DFT results

| compound | space group | system | functional | remark | result |
|---|---|---|---|---|---|
| Sc5SeP4 | R-3m | - | r²SCAN | - | a-axis length 3.778 Å; lattice parameter c 46.41 Å; crystal density 3.713 g cm⁻³; average nearest-neighbor distance ⟨dNN⟩ 2.637 Å |
| Hg3Mn3Se2Te4 | P3m1 | - | SevenNet-0 (machine-learned potential) | - | bulk elastic modulus 38 GPa |
| GaAl5N5Sb | P3m1 | (0001) biaxial strain, ε∥ = +2.25%, ε⊥ = 0 | rev-vdW-DF2 | - | theoretical Eg 0.00 eV |
| Ca3CoC4 | C2/m | - | HSE06 | - | V/N 15.3 Å³/atom |
| Ti3Ta2NbGe4 | Amm2 | (001) biaxial strain, ε∥ = +2%, ε⊥ = 0 | SOGGA | - | density of states within about 0.2 eV of the Fermi energy 0.381 states/eV per atom |
| RuPtAg2Al4 | P4mm | - | RPA@PBEsol | doubtful: it includes the strain energy of another functional's geometry | formation energy per atom -0.46 eV atom⁻¹ |
| Y2Pt3PdGa2 | P3m1 | - | r2SCAN+SOC | - | V/N 18.6 Å³/atom |
| KNa2PO4 | I-42m | - | RPA@r2SCAN | - | formation energy per atom -2.42 eV atom⁻¹ |